First-principles data

[HSE06] AlPd2 (Pnma, no. 62), Mo_{Pd} (site 2 of 2), with 12.5% molybdenum: density of states within about 0.4 eV of the Fermi energy = 0.393 states/eV per atom
[r2SCAN] Ta2N (P-31m, no. 162), Ag_{Ta}, 1/18 substitution: density of states within about 0.4 eV of the Fermi energy = 0.330 states/eV per atom
[rev-vdW-DF2] TiHf2SSe5 (P1, no. 1): density of states within about 0.4 eV of the Fermi energy = 0.218 states/eV per atom
[HSE06] SnGe7 (C2/m, no. 12): density of states within about 0.4 eV of the Fermi energy = 0.022 states/eV per atom
[SCAN+rVV10] SnCu2Au2Sb (I4mm, no. 107), V_{Au}^0 (next to 1 Au, 4 Cu, 4 Sb and 1 Sn), periodic cell with 30 atoms: density of states within about 0.4 eV of the Fermi energy = 0.337 states/eV per atom
[optB86b-vdW] InZnAu14 (P4/mmm, no. 123): density of states within about 0.4 eV of the Fermi energy = 0.324 states/eV per atom
[r²SCAN+SOC] Zn2Rh2Ba (I4/mmm, no. 139), La_{Ba}, 1/5 substitution: density of states within about 0.4 eV of the Fermi energy = 0.391 states/eV per atom
[rVV10] Nb2TiPtS8 (P3m1, no. 156), Pt_{S}^0 (site 5 of 8), periodic cell with 36 atoms: density of states within about 0.4 eV of the Fermi energy = 0.430 states/eV per atom
[PBEsol] NbAu2 (P6/mmm), Zr substituting for Au, 5.56% Zr: density of states within about 0.4 eV of the Fermi energy = 0.604 states/eV per atom
[r²SCAN+SOC] Ni3Sn (I4/mmm), Bi substituting for Sn, 1 in 8: density of states within about 0.4 eV of the Fermi energy = 0.895 states/eV per atom
[PBEsol] Ga8PdMg2 (Cmmm, no. 65): density of states within about 0.4 eV of the Fermi energy = 0.362 states/eV per atom
[LDA] AlB2-type ScB2 (P6/mmm, no. 191), Cl_{B}, 1/16 substitution: density of states within about 0.4 eV of the Fermi energy = 0.254 states/eV per atom
[r2SCAN] Sn5AlMn6Zr (P-6m2, no. 187): density of states within about 0.4 eV of the Fermi energy = 0.646 states/eV per atom, electron spin polarization in an energy window around E_F = -41.10 %, largest on-site spin moment = 3.688 μB
[TM] C15 Cr2Nb, Ga_{Nb}, 1/8 substitution: density of states within about 0.4 eV of the Fermi energy = 0.867 states/eV per atom
[r2SCAN] CuRu2O6 (P42/mnm, no. 136): density of states within about 0.4 eV of the Fermi energy = 0.572 states/eV per atom
[r2SCAN] GaCaSrSi (Amm2, no. 38), Na_{Ca}, 1/7 substitution: density of states within about 0.4 eV of the Fermi energy = 0.364 states/eV per atom